{"formula": "Li2NiIn", "sg": "F-43m", "xc": "PBE", "density of states within about 0.4 eV of the Fermi level [states/eV per atom]": 0.439}
{"formula": "hcp Co", "case": "Pt at a substitutional site, x_Pt = 6.25%", "xc": "r²SCAN", "density of states within about 0.4 eV of the Fermi level [states/eV per atom]": 0.786, "spin polarisation near the Fermi level [%]": -69.15, "net spin moment of the cell [μB]": 26.53, "largest spin moment on one atom [μB]": 1.819}
{"formula": "Ti2MoSi6", "sg": "C222", "case": "substitutional Fe impurity at the Mo site, substituted fraction x = 1/4", "xc": "PBE", "density of states within about 0.4 eV of the Fermi level [states/eV per atom]": 0.369, "spin polarisation near the Fermi level [%]": 0.10}
{"formula": "SnGeCSi5", "sg": "P1", "case": "neutral Ge-on-C antisite defect, simulation box of 32 atoms", "xc": "PBEsol", "density of states within about 0.4 eV of the Fermi level [states/eV per atom]": 0.162}
{"formula": "IrPtO4", "sg": "Cmmm", "xc": "PBE", "density of states within about 0.4 eV of the Fermi level [states/eV per atom]": 0.563, "spin polarisation near the Fermi level [%]": -2.74, "largest spin moment on one atom [μB]": 0.093}
{"formula": "TaMoSe3Te", "sg": "P3m1", "case": "substitutional vanadium impurity at the Ta site, substituted fraction x = 1/4", "xc": "PBE+D3(BJ)", "remark": "doubtful: the cells may differ in a second way, such as a distortion that only some of them made, so their differences needn't come from the stated change", "density of states within about 0.4 eV of the Fermi level [states/eV per atom]": 0.363}
{"formula": "TaTi3Si4", "sg": "Pmmm", "xc": "r²SCAN", "density of states within about 0.4 eV of the Fermi level [states/eV per atom]": 0.533}
{"formula": "BaPtP", "sg": "P213", "case": "Te substituting for P, 25% Te", "xc": "PBE", "density of states within about 0.4 eV of the Fermi level [states/eV per atom]": 0.445}
{"formula": "Hf3NbN4", "sg": "C2/m", "xc": "PBE", "density of states within about 0.4 eV of the Fermi level [states/eV per atom]": 0.323}
{"formula": "AlAg3", "sg": "Pm-3m", "case": "neutral Al-on-Ag antisite, 32-atom cell", "xc": "PBE+D3(BJ)", "density of states within about 0.4 eV of the Fermi level [states/eV per atom]": 0.308}
{"formula": "Ti6CN5", "sg": "C2/m", "xc": "PBEsol", "density of states within about 0.4 eV of the Fermi level [states/eV per atom]": 0.383}
{"formula": "Nb2InC MAX phase", "sg": "P63/mmc", "case": "Cd substituting for In, 12.5% Cd", "xc": "optB88-vdW", "density of states within about 0.4 eV of the Fermi level [states/eV per atom]": 0.441}
{"formula": "Ta4NbC5", "sg": "R-3m", "case": "substitutional W impurity at the Ta site (site 1 of 2), x_W = 25%", "xc": "r2SCAN+rVV10", "density of states within about 0.4 eV of the Fermi level [states/eV per atom]": 0.339}
{"formula": "LaPdCu4", "sg": "R3m", "case": "neutral Cu-site vacancy (11-fold site), simulation box of 24 atoms", "xc": "PBEsol", "density of states within about 0.4 eV of the Fermi level [states/eV per atom]": 0.420}
{"formula": "Zr3WTiC5", "sg": "R3m", "case": "substitutional Hf impurity at the Zr site (site 3 of 3), x_Hf = 16.7%", "xc": "rev-vdW-DF2", "density of states within about 0.4 eV of the Fermi level [states/eV per atom]": 0.246}
{"formula": "B1 TaC", "case": "substitutional B impurity at the C site, substituted fraction x = 1/16", "xc": "PBE", "density of states within about 0.4 eV of the Fermi level [states/eV per atom]": 0.325}
{"formula": "IrPtGeSi", "sg": "Pmc2_1", "case": "neutral N at an interstitial site, simulation box of 32 atoms", "xc": "TPSS", "density of states within about 0.4 eV of the Fermi level [states/eV per atom]": 0.198}
{"formula": "CaNiH3", "sg": "R-3m", "case": "Ti substituting for Ca, 1 in 7", "xc": "PBEsol", "density of states within about 0.4 eV of the Fermi level [states/eV per atom]": 0.215, "spin polarisation near the Fermi level [%]": 13.88}
{"formula": "TaWMoP3", "sg": "Amm2", "xc": "PBEsol", "density of states within about 0.4 eV of the Fermi level [states/eV per atom]": 0.409}
{"formula": "Al", "case": "neutral single vacancy, simulation box of 27 atoms", "xc": "r²SCAN", "remark": "doubtful", "density of states within about 0.4 eV of the Fermi level [states/eV per atom]": 0.324}
{"formula": "FeIrAl2", "sg": "Fm-3m", "case": "substitutional Zn impurity at the Al site, x_Zn = 6.25%", "xc": "PBEsol", "remark": "doubtful", "density of states within about 0.4 eV of the Fermi level [states/eV per atom]": 0.664, "spin polarisation near the Fermi level [%]": -40.91}
{"formula": "ZnSiS3", "case": "free-standing 2D crystal", "xc": "LDA", "density of states within about 0.4 eV of the Fermi level [states/eV per atom]": 0.226}
{"formula": "HfTi3", "sg": "P4/mmm", "case": "substitutional vanadium impurity at the Hf site, substituted fraction x = 1/8", "xc": "PBE", "density of states within about 0.4 eV of the Fermi level [states/eV per atom]": 1.643}
{"formula": "Ti2Nb3N5", "sg": "P-6m2", "xc": "rSCAN", "density of states within about 0.4 eV of the Fermi level [states/eV per atom]": 0.431}
{"formula": "Ta2NbN3", "sg": "P-6", "case": "substitutional Ti impurity at the Nb site, x_Ti = 25%", "xc": "PBEsol", "density of states within about 0.4 eV of the Fermi level [states/eV per atom]": 0.096}
{"formula": "Pd2PtNi3Ge2Si", "sg": "Pm", "xc": "PBEsol", "density of states within about 0.4 eV of the Fermi level [states/eV per atom]": 0.273, "energy of mixing from Pt3Ni3Ge2Si and Pd3Ni3Ge2Si in the Pm structure [meV/atom]": -9.572}
{"formula": "Bi2Se", "sg": "P-3m1", "case": "substitutional Mo impurity at the Bi site (site 2 of 4), x_Mo = 12.5%", "xc": "PBE", "remark": "doubtful: the run may have ended in a false, metastable or unconverged electronic or spin state", "density of states within about 0.4 eV of the Fermi level [states/eV per atom]": 0.707, "net spin moment of the cell [μB]": 0.001, "largest spin moment on one atom [μB]": 0.001}
{"formula": "Ti2SnN3Br", "sg": "P4/mmm", "xc": "PBE", "density of states within about 0.4 eV of the Fermi level [states/eV per atom]": 0.464}
{"formula": "Hf4Al2CN", "sg": "P-3m1", "case": "neutral C-on-N antisite defect, simulation box of 32 atoms", "xc": "LDA", "density of states within about 0.4 eV of the Fermi level [states/eV per atom]": 0.337}
{"formula": "AlB2-type YB2", "sg": "P6/mmm", "case": "substitutional La impurity at the Y site, substituted fraction x = 1/8", "xc": "r²SCAN", "density of states within about 0.4 eV of the Fermi level [states/eV per atom]": 0.324}
{"formula": "La2MgIn9", "sg": "P-3m1", "xc": "WC", "density of states within about 0.4 eV of the Fermi level [states/eV per atom]": 0.499}
{"formula": "Cu2Sb", "sg": "P4/nmm", "case": "under -1.5% of biaxial strain in the (001) plane", "xc": "r2SCAN+rVV10", "density of states within about 0.4 eV of the Fermi level [states/eV per atom]": 0.284}